formula; system; theory; zero phonon line (electron capture at charge 0) [eV]; relaxation energy (electron capture at charge 0) [eV]
β-zinc diphosphide; H interstitial; r2SCAN with HSE06 band edges; 0.95; 0.82